Calculated properties

formula; space group; system; method; result
stishovite (SiO2); P42/mnm; (100) surface, 6.3 Å film; DFT-PBEsol; "mean distance to the nearest neighbour 1.728 Å; distance between the film's outermost nuclei 5.979 Å; shortest distance between two atoms 1.692 Å"
Cu₂InAlO₄; R-3m, no. 166; (11-20) face, 4.6 Å thick layer; DFT-PBEsol; "mean distance to the nearest neighbour 1.854 Å; distance between the film's outermost nuclei 3.279 Å; shortest distance between two atoms 1.787 Å"
ordered In₀.₈Al₀.₂P; R3m, no. 160; (11-20) face, 4.1 Å thick layer; DFT-PBEsol; "mean distance to the nearest neighbour 2.430 Å; distance between the film's outermost nuclei 2.622 Å; shortest distance between two atoms 2.298 Å"
MnNiAl₂; P4/mmm, no. 123; (110) face, 4.0 Å thick layer; DFT-PBE; "mean distance to the nearest neighbour 2.493 Å; distance between the film's outermost nuclei 2.099 Å; shortest distance between two atoms 2.445 Å"
Ga₂Al₃As₄Sb; R3m, no. 160; (11-20) face, 4.1 Å thick layer; DFT-PBEsol; "mean distance to the nearest neighbour 2.424 Å; distance between the film's outermost nuclei 2.984 Å; shortest distance between two atoms 2.398 Å"
Zn₃SSe₂; P3m1, no. 156; (11-20) face, 4.0 Å thick layer; DFT-PBE; "mean distance to the nearest neighbour 2.338 Å; distance between the film's outermost nuclei 2.480 Å; shortest distance between two atoms 2.269 Å"
AgBiO₂; Pmc2₁, no. 26; (110) face, 7.0 Å thick layer; DFT-PBE; "mean distance to the nearest neighbour 2.113 Å; distance between the film's outermost nuclei 7.062 Å; shortest distance between two atoms 2.069 Å"
GeSc₂SeTe₃; Imm2, no. 44; (010) face, 8.8 Å thick layer; DFT-PBE; "mean distance to the nearest neighbour 2.723 Å; distance between the film's outermost nuclei 6.388 Å; shortest distance between two atoms 2.594 Å"
Co; -; (111) surface slab, t ≈ 8 Å, outermost Co atoms replaced with Pd; DFT-PBE; "mean distance to the nearest neighbour 2.458 Å; height between the outermost atoms 6.469 Å; distance from a replaced site to the nearest atom of the rest of the film 2.682 Å"
TiGeO₄; Cmmm, no. 65; (010) face, 9.6 Å thick layer; DFT-PBEsol; "mean distance to the nearest neighbour 1.880 Å; distance between the film's outermost nuclei 8.922 Å; shortest distance between two atoms 1.812 Å"
Ti₂CN; R-3m, no. 166; (10-10) face, 3.5 Å thick layer; DFT-PBEsol; "mean distance to the nearest neighbour 1.980 Å; distance between the film's outermost nuclei 2.131 Å; shortest distance between two atoms 1.950 Å"
Ga3AlN4; Cm; (010) surface, 6.3 Å film; DFT-PBEsol; "mean distance to the nearest neighbour 1.857 Å; distance between the film's outermost nuclei 4.860 Å; shortest distance between two atoms 1.793 Å"
TaPt₃; Pmmn, no. 59; (100) face, 6.8 Å thick layer; DFT-r2SCAN; "mean distance to the nearest neighbour 2.697 Å; distance between the film's outermost nuclei 4.658 Å; shortest distance between two atoms 2.660 Å"
Cd₂PbBr₆; -; free-standing 2D crystal; DFT-r2SCAN; "mean distance to the nearest neighbour 2.832 Å; height between the outermost atoms 3.188 Å; lattice constant a 7.192 Å; mean distance from Pb to its 6 nearest neighbours 3.036 Å; mean distance from Cd to its 6 nearest neighbours 2.806 Å"
SnIrO₄; I4₁md, no. 109; (110) face, 6.9 Å thick layer; DFT-PBEsol; "mean distance to the nearest neighbour 1.967 Å; distance between the film's outermost nuclei 6.822 Å; shortest distance between two atoms 1.914 Å"
Ni2Ag3; -; (100) film, about 8 Å thick, with Au for the outermost Ag; DFT-PBEsol; "mean distance to the nearest neighbour 2.551 Å; height between the outermost atoms 6.182 Å; distance from a replaced site to the nearest atom of the rest of the film 2.538 Å"